wurtzite AlN (P63mc), phosphorus replacing aluminum (PAl), charge -1, spin 1/2, about Cs symmetry, nucleus: N with 4 Al at 1.88 to 1.91 Å, 3.29 Å from the atom with the most spin, mean of 2 alike
functional: PBEsol on HSE06 geometries
remark: this charge is never the stable one
isotropic ¹⁴N hyperfine coupling a: 3.87 MHz
axial ¹⁴N hyperfine coupling b (A∥ = a + 2b): 0.64 MHz
quadrupole coupling eQVzz/h of ¹⁴N: -0.15 MHz
net spin on the atom (in its Voronoi cell): 0.017 electrons